DFT results

r2SCAN predicts that tetragonal TiPd4In3 (space group P4/mmm) has a volume-normalised absorption cross-section of a small spherical particle in water over 400–700 nm of 15 μm²/μm³ and a volume-normalised absorption cross-section of a small spherical particle in water over 700–1350 nm of 6.1 μm²/μm³. r2SCAN predicts that cubic Ce3Sn (space group Pm-3m) has a volume-normalised absorption cross-section of a small spherical particle in water over 400–700 nm of 16 μm²/μm³ and a volume-normalised absorption cross-section of a small spherical particle in water over 700–1350 nm of 4.6 μm²/μm³.